Simulation summary

HSE06 hybrid DFT run on monoclinic HfO2 (P21/c), Mg on Hf's site next to interstitial H, net spin 1 μB at charge -2 and 0 μB at charge -3, in a metastable form at charge -2 (remark: one charge is never the lowest (negative U); the pair isn't bound at some charges) finished: (2-/3-) thermodynamic transition level above the valence band edge = 3.34 eV, (2-/3-) thermodynamic transition level below the conduction band edge = 2.38 eV
HSE06 hybrid DFT run on O vacancy with added N near the amorphous ZrO₂/amorphous SiO₂ interface, 1.2 Å into the amorphous ZrO2 from interface 1 (remark: one site in one model) finished: net magnetic moment (spin only) in charge state -1 = 0.00 Bohr magnetons, shortest bond distance from the N atom, to a neighbouring Zr, charge state -1 = 2.012 Å, Q(N) from IAO analysis, charge state -1 = -0.88 e
r2SCAN meta-GGA run on amorphous 10:1:1 indium-gallium-zinc oxide, O atom (bonded to 3 In; 3.61 Å from the defect) at an O vacancy (charge +2; the missing O was bonded to 2 In and 1 Ga; nearest metals Ga at 1.3 Å, In at 2.4 Å, In at 2.5 Å, Zn at 2.9 Å and In at 3.3 Å) (remark: such values missed their lab check; a learned potential made the glass; includes a lasting rearrangement of the glass) finished: ¹⁷O C_Q = 3.56 MHz, EFG asymmetry parameter η = 0.47
RPBE ΔSCF on r2SCAN+rVV10 geometries run on distorted cubic TaN(100) without adsorbates, surface Ta atom (bonded to H and 5 N; 0.6 Å below the adsorbate-free surface's top heavy atom; one of 3 alike) beside intact adsorbed trisilylamine, coverage 0.65 per nm² (remark: its lab check passed, but had no case like this; the thin slab distorts; the surface is metastable, as it has a lower form; the slab is probably too thin, so it may be 0.4 eV off; its calibration, in a metal, may not carry over; at best metastable, as a reacted form is lower; a bond of the surface opens) finished: Ta 4f7/2 core-level binding energy relative to EF (calibrated against one experimental peak) = 23.57 eV